gallium arsenide, tellurium at the arsenic position adjacent to a gallium monovacancy, charge 0, spin 1, about C3v symmetry, nucleus: Ga with 4 As at 2.45 to 2.46 Å, 4.82 Å from the atom with the most spin, mean of 6 alike by DFT-HSE06 (remark: the ground state is unsure; probably depends on the cell's size) -> ∫(ρ↑ − ρ↓) dV over the atom's Voronoi cell -0.001 electrons, s-orbital spin population in the atom's PAW sphere -0.001 electrons, PAW-sphere p spin population of the atom -0.002 electrons, d-projected spin magnetization within the atom's PAW sphere 0.001 electrons
4H-silicon carbide (space group P63mc, no. 186), sulfur at the carbon position adjacent to fluorine at an interstitial site, 4H polytype, charge 0, spin 1/2, on the hexagonal site of C, about Cs symmetry, nucleus: Si with 4 C at 1.87 to 1.89 Å, 3.12 Å from the atom with the most spin, mean of 2 alike by DFT-HSE06 (remark: probably depends on the cell's size) -> ∫(ρ↑ − ρ↓) dV over the atom's Voronoi cell 0.016 electrons, s-orbital spin population in the atom's PAW sphere 0.003 electrons, PAW-sphere p spin population of the atom 0.004 electrons, d-projected spin magnetization within the atom's PAW sphere 0.002 electrons